First-principles data

Q: What does HSE06 give for tetragonal TbIr2Si2 [P4/nmm, No. 129]?
A: The net magnetic moment is 1.25 μB/atom.

Task: estimate the PBEsol result for the (111) facet of L12 CoPt3 (8.8-Å-thick slab).
Answer: net magnetic moment 0.70 μB/atom